Calculated properties

DFT-PBEsol gives cubic Li2PtF6 (Fm-3m, No. 225) (remark: doubtful) a harmonic mean of the directional hole effective masses of 2.965 m_e.